the aqueous cleavage of the Ge-O bond of Ge(OH)F2-OGe(OH)3 (a cluster model of GeO2) by HF2⁻, 3 further explicit waters, etchant at 1 mol/L, associative path by ωB97M-V/C-PCM//B3LYP-D4 (remark: this method missed its lab check) -> largest free energy barrier at 25 °C measured from the reactants or any preceding on- or off-pathway minimum 36.9 kJ/mol, log10 of the pseudo-first-order Eyring rate constant per bond in s⁻¹ at 25 °C and 1 mol/L etchant 6.3
the reaction SiCl3OC(CH3)(CHC(CH3)(O))* → SiCl2OC(CH3)(CHC(CH3)(O))* + Cl* on Si-terminated NiSi2(111) by harmonic transition-state theory on optB88-vdW//rev-vdW-DF2 (remark: the same calculation in rev-vdW-DF2 missed its lab check on barriers; a lower, chelated state may have been missed) -> base-10 logarithm of the forward reaction rate constant in s⁻¹ at 200 °C 2.8, base-10 logarithm of the forward reaction rate constant in s⁻¹ at 300 °C 4.5, base-10 logarithm of the forward reaction rate constant in s⁻¹ at 400 °C 5.7
gas-phase reaction CH3N(CH3)CHCH2 → CH3N(CH2)CHCH2 + H by RPBE//PBE0-D3(BJ) (remark: not checked against measurements) -> ΔH_298K of reaction 346.3 kJ/mol
NiAs-type scandium monotelluride, r2SCAN structure by r2SCAN + spin-orbit coupling (remark: without dispersion, so weakly bound layers or chains may lie too far apart) -> ⟨vF⟩ 3.97 ×10⁵ m/s
trigonal tantalum heminitride (P3̄1m), silicon on the nitrogen site (Si_N), the lowest of the inequivalent sites, rich limits set by the pure elements or spontaneous vacancies, ignoring other compounds by PBEsol on r2SCAN geometries (remark: not checked against measurements) -> Si impurity formation energy in the Ta-rich limit, referenced to bulk Si 2.12 eV, Si impurity formation energy in the N-rich limit, referenced to bulk Si 5.29 eV
elemental silicon-I, hafnium at an interstitial site (Hfᵢ), net spin 3 μB at charge +1 and 2 μB at charge 0 by HISS (remark: the spin is unsure; such barriers missed their lab check, and real ones can be far lower) -> Eb (Marcus), electron capture, q = +1 0.16 eV
isolated system of one neutral chromium atom and one neutral molybdenum atom, lowest electronic state found, relative to the separate atoms by scalar-relativistic MP2 (remark: not checked against measurements) -> pair interaction energy at an interatomic distance of 0.8 Å 287.9 eV, pair interaction energy at an interatomic distance of 0.9 Å 161.2 eV, pair interaction energy at an interatomic distance of 1 Å 90.56 eV, pair interaction energy at an interatomic distance of 1.1 Å 49.07 eV, pair interaction energy at an interatomic distance of 2 Å -0.089 eV
interstitial C near the interface of SiO2 on the polar faces of 4H-SiC, 4.2 Å into the 4H-SiC from interface 1, the Si face, (0001), of 4H-SiC against SiO2, bonded to 1 C + 2 Si at charge +2, bonded to 1 C + 3 Si at charge -2, Fermi level at the VBM of 4H-SiC, against graphite by hybrid DFT (HSE06) (remark: one site in one model; not checked against measurements) -> defect formation energy in charge state +2 3.76 eV
Ir(acac)(CO)₂ + SiH₄ → IrH(SiH₃)(acac)(CO)₂ (oxidative addition, gas phase), acac: acetylacetonate by ωB97X-D3(BJ) -> internuclear distance R(Si-H) of the ruptured bond in the reaction product 2.66 angstrom, Mayer bond index for the cleaved Si-H bond in the product 0.07, new Ir–Si bond length in the product 2.36 angstrom, Ir-Si Mayer BO (bond formed, product) 0.93, new Ir–H bond length in the product 1.61 angstrom, Ir-H Mayer BO (bond formed, product) 0.82
Mn at the Σ5 (310)[001] symmetric tilt grain boundary in bcc Mo, substituting on the most open Mo site, one solute atom per 0.78 nm² by DFT (r2SCAN) (remark: this method missed its lab check) -> ΔE_seg (bulk Mo substitutional reference, negative = exothermic segregation) -0.10 eV
SiO₂(101) (α-cristobalite, single SiOH: 4.9 nm⁻²), Cl atom (in Cl3Hf; bonded to Hf; accepting an H bond from O; one of 3 alike) of the adsorbed product of the step O-H* + HfCl4 → O-HfCl3* + HCl, coverage 0.61 per nm² by r2SCAN on r2SCAN+rVV10 geometries (remark: the product may have lower forms) -> ground-state q_Bader(Cl) -0.63 e, Bader atomic charge q(Cl) in the core-hole final state, hole charge counted 0.09 e, Bader electrons gained by the adsorbate upon core-hole creation (overestimates the charge transfer) 0.16, difference between the highest and lowest initial-state Cl 2p3/2 shifts of like atoms 0.40 eV
V_O filled by two H in amorphous In-Ga-O, In:Ga = 3:1 by HSE06 (relaxed in HSE06) (remark: a learned potential made the glass; not checked against measurements; in r2SCAN it would probably ionise first at some sites) -> standard deviation over sites of the lowest single-hop migration barrier for H moving between metal atoms, charge state 0 0.26 eV
third transition state in the aqueous cleavage of the Ge-O bond of Ge(GeH3)3-OH (a cluster model of germanium) by HF2⁻, 3 further explicit waters, etchant at 1 mol/L, associative path; at this point: Ge-O breaks and 2 H transfers by ωB97M-V/SMD//B3LYP-D4 -> Ge-O Wiberg bond order (bond to the leaving group) 0.38, net atomic charge of the germanium centre from intrinsic atomic orbitals 0.47 e, q_IAO(leaving O) -0.80 e
a stack of α-In2Se3 (fourfold side down), α-In2Se3 (fourfold side up) and α-In2Se3 (fourfold side down) (bottom to top) in AbBcA BcAaB AbBcA stacking, sites lettered from the bottom, anions in capitals by DFT (LDA) (remark: not checked against measurements; the LDA lacks long-range dispersion) -> binding energy per pair of adjacent layers 11.02 meV/Å^2
amorphous Al2O3 with 7.2 OH per nm², reaction W(CO)6 → W(CO)5* + CO at a full inhibitor layer of aniline (bound by aniline + OH* → C6H6N* + H2O; 4.5 per nm²), 1.11 nm² cell, gas at 10 Pa by transition-state theory on r2SCAN+rVV10 (remark: not checked against measurements; from a constrained structure, not a true saddle; one patch of a glass that a learned potential made; the slab has a lower form; with estimated vibrations) -> log10 of the pre-exponential factor for the reaction from the adsorbed state in s⁻¹ at 250 °C 12.1, log10 of the first-order rate constant for reaction of the adsorbed species, in s⁻¹, at 250 °C -57.4
indium zinc oxide (amorphous, 2 In per 1 Zn), O atom (neighbours Zn at 2.00 Å (which has 4 O), Zn at 2.02 Å (5 O), In at 2.11 Å (6 O), In at 2.19 Å (6 O)), defect-free, quenched sample 1 by LAK ΔSCF on r2SCAN geometries (remark: not checked against measurements; a learned potential made the glass) -> O 1s core-level binding energy shift relative to the O average in the defect-free film -0.14 eV